crystal  space group  functional  remark  result
triclinic MnGa3Nb11WO36  P1, #1  r2SCANh  the magnetic order is undecided  maximum atomic magnetic moment μ_max 4.11 μB; magnetic polarization J 0.10 T
orthorhombic Cr2GeO6  Pmn2_1, #31  r2SCAN  the magnetic order is undecided  maximum atomic magnetic moment μ_max 1.85 μB; magnetic polarization J 0.55 T; absolute value of the spin polarization at E_F 100 %; energy of the lowest non-ferromagnetic order relative to the ferromagnetic state 0.0 meV per magnetic atom
triclinic Ti3O4  P1, #1  r2SCAN+U  -  maximum atomic magnetic moment μ_max 0.91 μB; magnetic polarization J 0.00 T
tetragonal LiNi4Co4Ga3O16  P-4m2, #115  r2SCAN  -  maximum atomic magnetic moment μ_max 1.33 μB; absolute value of the spin polarization at E_F 0.00 %